DFT results

r²SCAN run on tantalum disilicide (TaSi₂) in P6₂22, #180, free-standing 0.83 nm diameter [2-1-10] nanowire, 18 atoms/cell, cell formula Ta₆Si₁₂, 300 K, I ∥ wire axis, site-projected within atomic spheres (remark: partly reconstructed from the ideal cut) finished: fraction of the ballistic conductance carried by undercoordinated atoms = 94.0 %
r²SCAN run on tantalum mononitride (TaN) in P6̄m2, #187, free-standing 2.94 nm thick (11-20) film, 20-layer slab at 300 K, current in the [0001] direction, from site projections within atomic spheres (remark: magnetic here, unlike the bulk, perhaps spuriously) finished: ballistic conductance projected onto layer 1 from the top (Ta + N), normalized to the total = 25.4 %, ballistic conductance projected onto layer 2 from the top (Ta + N), normalized to the total = 11.9 %, ballistic conductance projected onto layer 3 from the top (Ta + N), normalized to the total = 4.8 %, ballistic conductance projected onto layer 4 from the top (Ta + N), normalized to the total = 2.2 %, ballistic conductance projected onto layer 5 from the top (Ta + N), normalized to the total = 1.9 %, ballistic conductance projected onto layer 6 from the top (Ta + N), normalized to the total = 1.0 %